Calculated properties

| Compound | Space group | Case | Theory | Result |
|---|---|---|---|---|
| rhombohedral C60 polymer (C) | - | Mo on a lattice site (Mo_C) | the study of a defect (r2SCAN+rVV10, along one configuration coordinate) | width of the defect's emission band at half its height, at 300 K 0.13 eV |
| monoclinic Cu2ZnSiSe2S2 | C2 | Pd-for-Cu substitution (Pd_Cu) | the study of a defect (r2SCAN, along one configuration coordinate) | width of the defect's emission band at half its height, at 300 K 0.25 eV; defect's Huang-Rhys factor 7.7 |
| monoclinic BeSnAsP | Cc | Sb-for-Sn substitution (Sb_Sn) | the study of a defect (r2SCAN, along one configuration coordinate) | width of the defect's emission band at half its height, at 300 K 0.16 eV |
| rhombohedral MgB9N | R-3m | Ge-for-N substitution (Ge_N) | the study of a defect (r2SCAN, along one configuration coordinate) | width of the defect's emission band at half its height, at 300 K 0.45 eV; defect's Huang-Rhys factor 11.0 |
| rhombohedral ZnInAsSe | R3m | Mn-for-In substitution (Mn_In) | the study of a defect (r2SCAN+rVV10, along one configuration coordinate) | width of the defect's emission band at half its height, at 300 K 0.23 eV; defect's Huang-Rhys factor 8.7 |
| tetragonal Ag2HgSiTe4 | I-42m | Pt-for-Ag substitution (Pt_Ag) | the study of a defect (r2SCAN+rVV10, along one configuration coordinate) | width of the defect's emission band at half its height, at 300 K 0.17 eV |
| α-Al2O3 | R-3c | Co on Al's site | the study of a defect (r2SCAN, along one configuration coordinate) | width of the defect's emission band at half its height, at 300 K 0.68 eV; defect's Huang-Rhys factor 9.9 |
| zinc-blende AlP | F-43m | V on Al's site | the study of a defect (r2SCAN, along one configuration coordinate) | width of the defect's emission band at half its height, at 300 K 0.27 eV; defect's Huang-Rhys factor 4.4 |
| monoclinic SiSe2 | P2_1/c | P-for-Se substitution (P_Se) | the study of a defect (r2SCAN+rVV10, along one configuration coordinate) | width of the defect's emission band at half its height, at 300 K 0.35 eV; defect's Huang-Rhys factor 7.9 |
| zircon-type ScVO4 | - | Sr-for-Sc substitution (Sr_Sc) | the study of a defect (r2SCAN, along one configuration coordinate) | width of the defect's emission band at half its height, at 300 K 0.69 eV; defect's Huang-Rhys factor 15.9 |
| cubic MgCd3S4 | P-43m | Bi-for-S substitution (Bi_S) | the study of a defect (r2SCAN+rVV10, along one configuration coordinate) | width of the defect's emission band at half its height, at 300 K 0.34 eV; defect's Huang-Rhys factor 16.5 |
| bixbyite In2O3 | Ia-3 | Co-for-In substitution (Co_In) | the study of a defect (r2SCAN, along one configuration coordinate) | width of the defect's emission band at half its height, at 300 K 0.42 eV; defect's Huang-Rhys factor 8.2 |
| monoclinic Mg2Cd2TeSe3 | C2 | Na-for-Cd substitution (Na_Cd) | the study of a defect (r2SCAN+rVV10, along one configuration coordinate) | width of the defect's emission band at half its height, at 300 K 0.37 eV; defect's Huang-Rhys factor 19.6 |
| M'-type YTaO4 | - | Ti-for-Ta substitution (Ti_Ta) | the study of a defect (r2SCAN, along one configuration coordinate) | width of the defect's emission band at half its height, at 300 K 0.66 eV; defect's Huang-Rhys factor 19.9 |
| tetragonal Zn2GaPN4 | I-4 | Fe-for-Ga substitution (Fe_Ga) | the study of a defect (r2SCAN, along one configuration coordinate) | width of the defect's emission band at half its height, at 300 K 0.48 eV; defect's Huang-Rhys factor 5.2 |
| tetragonal Be2SnSiAs4 | I-4 | Mn-for-Si substitution (Mn_Si) | the study of a defect (r2SCAN, along one configuration coordinate) | width of the defect's emission band at half its height, at 300 K 0.24 eV; defect's Huang-Rhys factor 5.1 |
| tetragonal CdZnSi2P4 | I-4 | Ag-for-Zn substitution (Ag_Zn) | the study of a defect (r2SCAN, along one configuration coordinate) | width of the defect's emission band at half its height, at 300 K 0.17 eV |
| cubic Mg6NiO8 | Fm-3m | Ga-for-Mg substitution (Ga_Mg) | the study of a defect (r2SCAN, along one configuration coordinate) | width of the defect's emission band at half its height, at 300 K 0.60 eV; defect's Huang-Rhys factor 13.1 |
| triclinic AgP15 | P-1 | Ge-for-P substitution (Ge_P) | the study of a defect (r2SCAN+rVV10, along one configuration coordinate) | width of the defect's emission band at half its height, at 300 K 0.19 eV; defect's Huang-Rhys factor 3.7 |
| Mg2TeSe | R3m | Si on Se's site | the study of a defect (r2SCAN+rVV10, along one configuration coordinate) | width of the defect's emission band at half its height, at 300 K 0.64 eV; defect's Huang-Rhys factor 84.6 |
| Cu2HgGeSeS3 | Cm | Mo on Cu's site | the study of a defect (r2SCAN, along one configuration coordinate) | width of the defect's emission band at half its height, at 300 K 0.18 eV |
| Ca2LaAgF8 | I4/mmm | Sr on La's site | the study of a defect (r2SCAN, along one configuration coordinate) | width of the defect's emission band at half its height, at 300 K 0.77 eV; defect's Huang-Rhys factor 37.2 |
| orthorhombic Au2(SeO3)2(SeO4) | Cmc2_1 | vanadium-for-Se substitution | the study of a defect (r2SCAN+rVV10, along one configuration coordinate) | width of the defect's emission band at half its height, at 300 K 0.39 eV; defect's Huang-Rhys factor 12.1 |
| triclinic BaV8O21 | P-1 | Ru-for-vanadium substitution (Ru_V) | the study of a defect (r2SCAN, along one configuration coordinate) | width of the defect's emission band at half its height, at 300 K 0.55 eV; defect's Huang-Rhys factor 8.3 |